| compound | space group | system | functional | result |
|---|---|---|---|---|
| InZr₂N | P6₃/mmc, #194 | under uniaxial strain of +1.5% in the [0001] direction, other dimensions fixed | r2SCAN meta-GGA | mean distance to the closest neighbouring atom 2.500 Å; shortest bond length from In to its first coordination sphere 3.155 Å; longest In–neighbour distance in the first coordination sphere 3.292 Å |
| Ga₂In₃P₄Sb | Cm, #8 | shear strain of +2.25% between the [100] and [010] directions | HSE06 hybrid DFT | mean distance to the closest neighbouring atom 2.450 Å; shortest bond length from Sb to its first coordination sphere 2.610 Å; longest Sb–neighbour distance in the first coordination sphere 2.800 Å |
| lithium gallium telluride | P3m1, #156 | at the lattice parameters of LiAlTe₂ | r2SCAN meta-GGA | mean distance to the closest neighbouring atom 2.757 Å; mean bond length between the Ga site and its 6 nearest neighbours 2.841 Å |
| A15 niobium-germanium | Pm-3n, #223 | under uniaxial strain of +3% in the [001] direction, other dimensions fixed | r2SCAN meta-GGA | mean distance to the closest neighbouring atom 2.634 Å; shortest bond length from Nb to its first coordination sphere 2.495 Å; longest Nb–neighbour distance in the first coordination sphere 3.247 Å |
| Al₂Hg₂MgBa | P-3m1, #164 | at the lattice parameters of BaMgAu₂Al₂ | r2SCAN meta-GGA | mean distance to the closest neighbouring atom 2.824 Å; mean bond length between the Hg site and its 7 nearest neighbours 2.843 Å |
| Heusler AlCu₂Ti | - | (110) biaxial strain, ε_∥ = +2%, ε_⊥ = 0 | r2SCAN meta-GGA | mean distance to the closest neighbouring atom 2.604 Å; shortest bond length from Cu to its first coordination sphere 2.601 Å; longest Cu–neighbour distance in the first coordination sphere 2.647 Å |
| Pb₂Cu₂Zr | I4/mmm, #139 | at the lattice parameters of ZrCu₂Ge₂ | r2SCAN meta-GGA | mean distance to the closest neighbouring atom 2.482 Å; mean bond length between the Pb site and its 5 nearest neighbours 2.390 Å |
| Li6InSn | P-6m2 | on the lattice of Mg6InSn | r2SCAN meta-GGA | mean distance to the closest neighbouring atom 3.007 Å; mean bond length between the Li site and its 12 nearest neighbours 3.165 Å |
| rhodium | P6₃/mmc, #194 | (0001) biaxial strain, ε_∥ = +2%, ε_⊥ = 0 | r2SCAN meta-GGA | mean distance to the closest neighbouring atom 2.707 Å; shortest bond length from Rh to its first coordination sphere 2.707 Å; longest Rh–neighbour distance in the first coordination sphere 2.742 Å |
| wurtzite ZnO | P63mc | +4.5% shear strain between [0001] and [11-20] | r2SCAN meta-GGA | mean distance to the closest neighbouring atom 1.974 Å; shortest bond length from Zn to its first coordination sphere 1.974 Å; longest Zn–neighbour distance in the first coordination sphere 1.981 Å |
| ZrGeC₂ | P3m1, #156 | at the lattice parameters of ZrSiC₂ | r2SCAN meta-GGA | mean distance to the closest neighbouring atom 1.991 Å; mean bond length between the Ge site and its 4 nearest neighbours 2.000 Å |
| AuLuOS | Cmme, #67 | at the lattice parameters of LaAuOS | HSE06 hybrid DFT | mean distance to the closest neighbouring atom 2.344 Å; mean bond length between the Lu site and its 4 nearest neighbours 2.285 Å |
| GaTaTiC | P-3m1, #164 | at the lattice parameters of HfTaGaC | r2SCAN meta-GGA | mean distance to the closest neighbouring atom 2.366 Å; mean bond length between the Ti site and its 3 nearest neighbours 2.165 Å |
| Na₄K₃RbS₄ | I4mm, #107 | shear strain of +1.8% between the [100] and [001] directions | r2SCAN meta-GGA | mean distance to the closest neighbouring atom 2.931 Å; shortest bond length from S to its first coordination sphere 2.774 Å; longest S–neighbour distance in the first coordination sphere 3.438 Å |
| Zr3B4 | Immm | on the lattice of Nb3B4 | r2SCAN meta-GGA | mean distance to the closest neighbouring atom 2.056 Å; average distance from the Zr site to its first coordination shell 2.444 Å |
| ZrV₃S₅Te₃ | P3m1, #156 | at the lattice parameters of Hf₃ZrS₅Te₃ | r2SCAN+D3(BJ) | mean distance to the closest neighbouring atom 2.547 Å; average distance from the V site to its first coordination shell 2.424 Å |